Computed values

Within rev-vdW-DF2//r2SCAN+rVV10, the etch step H2O2(g) → H2O (near the surface, with no covalent bond to it) + O (on its neighbour Si and the site's own Si), with the surface's Si-Si (the named bond) parted (the first reaction of H2O2 near the Si-Si back bond of (*Si)2(*SiH)SiF) on Si(100)-(2×1):H with one H on each dimer atom (lateral cell area of 1.18 nm²) (remark: not checked against measurements) is found to have a ΔE_ads before reaction (negative if bound) of -0.35 eV and a reaction energy ΔE_r from the isolated reactants to the product of -4.98 eV.
Within HSE06-D3(BJ)//r2SCAN+rVV10, the reaction O-Mo(NtBu)2(NMe2)* + H2S → O-Mo(NtBu)2(SH)* + HNMe2 (co-reactant's ligand exchange; following O-H* + Mo(NtBu)2(NMe2)2 → O-Mo(NtBu)2(NMe2)* + HNMe2; the grafted Mo is bonded to one O of the surface) on OH-terminated α-cristobalite SiO₂(101), 4.9 single SiOH/nm² (1.63 nm² slab cell) (remark: not checked against measurements) is found to have an adsorption energy of the reactant before it reacts (negative values mean binding) of -0.51 eV, a ΔE_rxn from the separated reactants to the separated products of -0.05 eV, a reaction energy at the most stable site found, from separated reactants to separated products of -0.34 eV, an E(adsorbed products) − E(separated reactants), before desorption of -0.44 eV and a desorption energy of the gaseous product of 0.40 eV.
The reaction N-H* + SiH2I2 → N-SiH2I* + HI (first ligand exchange) on β-Si₃N₄ (0001) surface with NH₂ and NH densities of 6.0 and 6.0 nm⁻², respectively (1.50 nm² slab cell) was studied in r2SCAN+rVV10 (remark: not checked against measurements), where its adsorption energy of the reactant before it reacts (negative values mean binding) equals -0.64 eV, its ΔE_rxn from the separated reactants to the separated products equals -0.16 eV, its E(adsorbed products) − E(separated reactants), before desorption equals -1.02 eV and its desorption energy of the gaseous product equals 0.86 eV.
Within RPBE//r2SCAN+rVV10, the reaction Ga(CH3)3(g) + H* → Ga(CH3)2* + CH4(g) (exchange with a surface group; the molecule's C atom bonds to the surface group's H atom, and the rest of the molecule stays on the surface) at a surface N atom on H-covered GaN(000-1) surface (0.75 ML H coverage, 1.05 nm² surface cell) (remark: not checked against measurements) is found to have an adsorption energy of the reactant before it reacts (negative values mean binding) of -0.43 eV, a ΔE_rxn from the separated reactants to the separated products of -0.26 eV, an E(adsorbed products) − E(separated reactants), before desorption of -0.14 eV and a desorption energy of the gaseous product of -0.12 eV.
Within RPBE//r2SCAN+rVV10, the reaction ZrCl4 → ZrCl3* + Cl* (dissociative adsorption) on bare monoclinic HfO2(-111) (1.31 nm² cell) (remark: not checked against measurements) is found to have an adsorption energy of the reactant before it reacts (negative values mean binding) of -1.05 eV and an overall reaction energy, from the separated reactants to the product of -0.74 eV.
The reaction SiH3(g) + H* → SiH4(g) (abstraction by a radical) at a surface Ge atom on Ge(110):H (1.36 nm² slab cell) was studied in rev-vdW-DF2//r2SCAN+rVV10 (remark: not checked against measurements; the surface has already gained unpaired spins), where its adsorption energy of the reactant before it reacts (negative values mean binding) equals -0.25 eV.
Within ωB97M-V//r2SCAN+rVV10, the reaction Ge2H6(g) + H* → GeH3* + GeH4(g) (exchange with a surface group; the molecule's Ge atom gives one of its own H atoms to the leaving group, and takes the surface's) at a surface Ge atom next to Ge on H-covered Si(001)-2×1 (2.36 nm² cell) (remark: not checked against measurements) is found to have an adsorption energy of the reactant before it reacts (negative values mean binding) of -0.49 eV, a ΔE_rxn from the separated reactants to the separated products of -0.29 eV, an E(adsorbed products) − E(separated reactants), before desorption of -0.57 eV and a desorption energy of the gaseous product of 0.28 eV.
The etch step *TiF2 + HF(g) → *TiF2-F + H (on 1 O) (HF splitting its H-F bond; once the site has reacted with 2 HF) on pristine (101) facet of anatase TiO₂ (lateral cell area of 1.16 nm²) was studied in rev-vdW-DF2//r2SCAN+rVV10 (remark: not checked against measurements), where its ΔE_ads before reaction (negative if bound) equals -0.61 eV and its reaction energy ΔE_r from the isolated reactants to the product equals -0.33 eV.
Within HSE06-D3(BJ)//r2SCAN+rVV10, the ligand transfer O* + NbCl5 → O-NbCl4* + Cl*, which hands Cl to a top Mo atom (originally bonded to 6 O) on MoO₃(010) (α phase, bare surface) (lateral cell area of 1.29 nm²) (remark: not checked against measurements; the slab may be too thin) is found to have a ΔE_ads before reaction (negative if bound) of -0.89 eV and a reaction energy ΔE_r from the isolated reactants to the product of 0.23 eV.